{"compound": "orthorhombic Hf₄ZnIn₂ intermetallic", "space_group": "Cmmm", "method": "r2SCAN", "reflectance (450 nm) [%]": 57, "reflectance (550 nm) [%]": 56, "reflectance (633 nm) [%]": 54, "reflectance (650 nm) [%]": 53}
{"compound": "tetragonal ScMgZrCu intermetallic", "space_group": "P4mm", "method": "r2SCAN", "reflectance (450 nm) [%]": 61, "reflectance (550 nm) [%]": 59, "reflectance (633 nm) [%]": 64, "reflectance (650 nm) [%]": 65}
{"compound": "orthorhombic Mg₃Ag₄Al₄ intermetallic", "space_group": "Immm", "method": "r2SCAN", "reflectance (450 nm) [%]": 67, "reflectance (550 nm) [%]": 72, "reflectance (633 nm) [%]": 75, "reflectance (650 nm) [%]": 75}
{"compound": "Y2Ir5AlB2", "space_group": "P4/mbm", "method": "r2SCAN", "reflectance (450 nm) [%]": 49, "reflectance (550 nm) [%]": 49, "reflectance (633 nm) [%]": 50, "reflectance (650 nm) [%]": 49}
{"compound": "ZrCoNiAl", "space_group": "F-43m", "method": "r2SCAN", "reflectance (450 nm) [%]": 39, "reflectance (550 nm) [%]": 53, "reflectance (633 nm) [%]": 58, "reflectance (650 nm) [%]": 57}
{"compound": "orthorhombic sodium platinum boride (Na₃Pt₉B₅)", "space_group": "Cmcm", "method": "r2SCAN", "reflectance (450 nm) [%]": 46, "reflectance (550 nm) [%]": 50, "reflectance (633 nm) [%]": 53, "reflectance (650 nm) [%]": 54}
{"compound": "cubic calcium phosphide (Ca₂P)", "space_group": "Fm-3m", "method": "r2SCAN+rVV10", "reflectance (450 nm) [%]": 20, "reflectance (550 nm) [%]": 18, "reflectance (633 nm) [%]": 21, "reflectance (650 nm) [%]": 22}
{"compound": "monoclinic Mg₃GaBi₂ intermetallic", "space_group": "C2/m", "method": "r2SCAN+rVV10", "reflectance (450 nm) [%]": 66, "reflectance (550 nm) [%]": 64, "reflectance (633 nm) [%]": 57, "reflectance (650 nm) [%]": 56}
{"compound": "hexagonal Li₂Rh intermetallic", "space_group": "P6/mmm", "method": "r2SCAN", "reflectance (450 nm) [%]": 68, "reflectance (550 nm) [%]": 68, "reflectance (633 nm) [%]": 68, "reflectance (650 nm) [%]": 67}
{"compound": "tetragonal Pd₉AuZn₂ intermetallic", "space_group": "P4/mmm", "method": "r2SCAN", "reflectance (450 nm) [%]": 61, "reflectance (550 nm) [%]": 63, "reflectance (633 nm) [%]": 66, "reflectance (650 nm) [%]": 67}
{"compound": "monoclinic W₂Ru₃Os₃ intermetallic", "space_group": "Pm", "method": "r2SCAN", "reflectance (450 nm) [%]": 58, "reflectance (550 nm) [%]": 57, "reflectance (633 nm) [%]": 54, "reflectance (650 nm) [%]": 54}
{"compound": "tetragonal V₂WRu₃ intermetallic", "space_group": "P4/mmm", "method": "r2SCAN", "reflectance (450 nm) [%]": 62, "reflectance (550 nm) [%]": 63, "reflectance (633 nm) [%]": 63, "reflectance (650 nm) [%]": 63}
{"compound": "orthorhombic Mg₅Au₂Bi₂ intermetallic", "space_group": "Cmce", "method": "r2SCAN", "reflectance (450 nm) [%]": 69, "reflectance (550 nm) [%]": 71, "reflectance (633 nm) [%]": 67, "reflectance (650 nm) [%]": 67}
{"compound": "orthorhombic NbCuAl intermetallic", "space_group": "Amm2", "method": "r2SCAN", "reflectance (450 nm) [%]": 49, "reflectance (550 nm) [%]": 56, "reflectance (633 nm) [%]": 58, "reflectance (650 nm) [%]": 59}
{"compound": "CaAg3Al2", "space_group": "P6/mmm", "method": "r2SCAN", "reflectance (450 nm) [%]": 52, "reflectance (550 nm) [%]": 58, "reflectance (633 nm) [%]": 57, "reflectance (650 nm) [%]": 58}
{"compound": "monoclinic Sc₆AsSe₂S₃", "space_group": "C2/m", "method": "r2SCAN", "reflectance (450 nm) [%]": 19, "reflectance (550 nm) [%]": 22, "reflectance (633 nm) [%]": 45, "reflectance (650 nm) [%]": 49}
{"compound": "rhombohedral CuZn₂Ga₆ intermetallic", "space_group": "R3", "method": "r2SCAN", "reflectance (450 nm) [%]": 85, "reflectance (550 nm) [%]": 86, "reflectance (633 nm) [%]": 86, "reflectance (650 nm) [%]": 87}
{"compound": "rhombohedral SrAgIn₂ intermetallic", "space_group": "R3m", "method": "r2SCAN", "reflectance (450 nm) [%]": 49, "reflectance (550 nm) [%]": 50, "reflectance (633 nm) [%]": 55, "reflectance (650 nm) [%]": 57}
{"compound": "tetragonal ScRh₄CuGa₂ intermetallic", "space_group": "P4/mmm", "method": "r2SCAN", "reflectance (450 nm) [%]": 52, "reflectance (550 nm) [%]": 52, "reflectance (633 nm) [%]": 49, "reflectance (650 nm) [%]": 49}
{"compound": "trigonal Ca₃Pt₉SiB₂", "space_group": "P-3m1", "method": "r2SCAN", "reflectance (450 nm) [%]": 52, "reflectance (550 nm) [%]": 61, "reflectance (633 nm) [%]": 56, "reflectance (650 nm) [%]": 55}
{"compound": "tetragonal samarium gold silicide (SmAu₂Si₂)", "space_group": "I4/mmm", "method": "r2SCAN", "reflectance (450 nm) [%]": 50, "reflectance (550 nm) [%]": 49, "reflectance (633 nm) [%]": 49, "reflectance (650 nm) [%]": 49}
{"compound": "orthorhombic Nb₅Pt intermetallic", "space_group": "Cmmm", "method": "r2SCAN", "reflectance (450 nm) [%]": 61, "reflectance (550 nm) [%]": 68, "reflectance (633 nm) [%]": 69, "reflectance (650 nm) [%]": 69}
{"compound": "orthorhombic Zr₂Rh₅Sn intermetallic", "space_group": "Pbam", "method": "r2SCAN", "reflectance (450 nm) [%]": 55, "reflectance (550 nm) [%]": 56, "reflectance (633 nm) [%]": 57, "reflectance (650 nm) [%]": 57}
{"compound": "hexagonal titanium tin arsenide (Ti₅Sn₃As)", "space_group": "P6₃/mcm", "method": "r2SCAN", "reflectance (450 nm) [%]": 44, "reflectance (550 nm) [%]": 44, "reflectance (633 nm) [%]": 49, "reflectance (650 nm) [%]": 50}